Calculated properties

When ZnInGaO4 (space group R3m) is calculated with DFT (r2SCAN), the energy separation between the highest and second-highest valence bands at the VBM k-point is 0.00 eV, the minimum splitting between the top two valence bands near the VBM is 0.00 eV and the abs(Ev↑ − Ev↓) is 0.00 eV.
We ran DFT (r2SCAN) on orthorhombic HfGeTe4 (space group Cmc2_1) and found that its energy separation between the highest and second-highest valence bands at the VBM k-point is 0.26 eV.
We ran a calculation of effective masses (r2SCAN on HSE06's structure, without spin-orbit coupling) on tetragonal MgAl2SiN4 (space group I-42m) and found that its energy separation between the highest and second-highest valence bands at the VBM k-point is 0.35 eV.
When rhombohedral Pb4GeTe5 (space group R-3m) is calculated with DFT (r2SCAN), the energy separation between the highest and second-highest valence bands at the VBM k-point is 0.28 eV.